Calculated properties

With r²SCAN, we obtain for Ga2Se3 (Pbcn) a D(E) averaged from about 0.4 eV below to about 0.4 eV above E_F of 0.287 states/eV per atom.
Calculations on CaLa2Pd3 (P4/mmm) with DFT-LDA yield a D(E) averaged from about 0.4 eV below to about 0.4 eV above E_F of 0.632 states/eV per atom.
Calculations on InBiS2 (C2/m) (2 GPa) with HSE yield a D(E) averaged from about 0.4 eV below to about 0.4 eV above E_F of 0.120 states/eV per atom.
With r2SCAN+D3(BJ), we obtain for FeCoS2 (P-4m2) a D(E) averaged from about 0.4 eV below to about 0.4 eV above E_F of 0.485 states/eV per atom, a largest normal-mode wavenumber at the simulation cell's Brillouin-zone center of 426.6 1/cm and a ΔH_mix relative to FeS (P4/nmm) and CoS (P4/nmm) of -33.70 meV per atom.